With transition-state theory on rev-vdW-DF2//r2SCAN+rVV10 (no better than guessing on published processes), we obtain for the initial uptake of bis(ethylcyclopentadienyl)ruthenium after the inhibitor (dimethylamino)trimethylsilane (100 Pa; a full layer wherever it stays) on bare Ru(0001) as against amorphous SiO2 with 4.1 × 10¹⁴ OH/cm² (precursor pressure of 10 Pa) (remark: this method missed its lab check on sticking probabilities; first steps on ideal surfaces, not a film's selectivity; one patch of a glass that a learned potential made; the slab has a lower form; this approach missed its lab check on selectivity; uptake on Ru(0001) is rough; uptake on SiO2 may be too high) a log10 of the uptake rate on Ru(0001) over that on SiO2 (150 °C) of 45.3 and a log10 of the uptake rate on Ru(0001) over that on SiO2 (250 °C) of 36.9.